Simulation summary

crystal  space group  case  theory  remark  result
Ru3PtGa4  R-3m  (10-10) surface, 4.9 Å film  HSE06  doubtful: it includes the strain energy of another functional's geometry  surface energy γ 2.3 J/m²
In2GaP2As(100) surface  I-4m2, no. 119  6.1 Å film  r²SCAN  -  IP 5.2 eV
Pd3Ni3GeSi2  P-62m  -  HSE06  -  computed band gap E_g 0.0 eV
Sc4PtAu2Zn  R-3m, no. 166  -  PET-OMat-S (machine-learned potential)  -  volume 19 Å³ per atom
YCu2O4  I41/a, no. 88  Gd_Y, 1 in 4  PBEsol  -  cell length a 5.622 Å; c lattice constant 9.538 Å; average bond length at the dopant site (8 nearest neighbors) 2.390 Å; lattice volume change on a per-atom basis 0.617 %
AgSn2  I4/mmm, no. 139  neutral C_i, 27-atom cell  HSE03  -  electronic density of states near the Fermi level (within about 0.4 eV) 0.363 states/eV per atom
Mo3B2  P4/mbm, no. 127  Nb_Mo (12-fold site), 1 in 18  PBEsol  -  electronic density of states near the Fermi level (within about 0.4 eV) 0.519 states/eV per atom
Rb5AgO2S  P4/mmm  -  PBEsol  -  elastic constant C44 5.86 GPa; VRH Poisson's ratio 0.321; longitudinal sound velocity v_l (polycrystalline) 3.231 km s⁻¹; transverse elastic wave velocity in the polycrystal 1.660 km s⁻¹; elastic Debye temperature θ_D 176.1 K
ZrNbCGe  P-3m1, no. 164  neutral Nb_Ge, 32-atom cell  r2SCAN-L  -  electronic density of states near the Fermi level (within about 0.4 eV) 0.455 states/eV per atom
KBrF6  R-3m  Na substituting for K, 1 in 8  r2SCAN+D3(BJ)  -  ΔE_sub 0.9 eV
TiPt4Se8Te2  P3m1, no. 156  neutral Se_Pt (site 3 of 4), 45-atom cell  r²SCAN  -  electronic density of states near the Fermi level (within about 0.4 eV) 0.317 states/eV per atom; spin polarization near E_F 6.69 %; total spin moment m_s of the cell 0.241 μ_B; maximum spin magnetic moment on a single atom 0.091 μ_B
Sr2PdCu4Sb3  C222, no. 21  -  MS0  -  electronic density of states near the Fermi level (within about 0.4 eV) 0.289 states/eV per atom
Mg5Pd  P4/mmm, no. 123  neutral v_Mg (site 2 of 3), 24-atom cell  PBEsol  -  electronic density of states near the Fermi level (within about 0.4 eV) 0.379 states/eV per atom
BaZnGe  -  (11-20) thin film, about 9 Å thick, with Sr for the outermost Ba  r²SCAN  -  IP 3.6 eV
scandium dioxide  C2/m, no. 12  Se_O (next to 4 Sc), 1 in 16  LDA  doubtful: it includes the strain energy of another functional's geometry  ΔE_sub 7.2 eV
AgSnBi(100) surface  I4mm, no. 107  8.4 Å film  HISS  -  electronic density of states near the Fermi level (within about 0.2 eV) 0.418 states/eV per atom